DFT results

## BaPbGe2 (barium lead germanide) (space group C2/m)
DFT (r2SCAN) results
mean Pb–neighbor distance (12 nearest neighbors): 3.412 Å
mean Ge–neighbor distance (12 nearest neighbors): 3.404 Å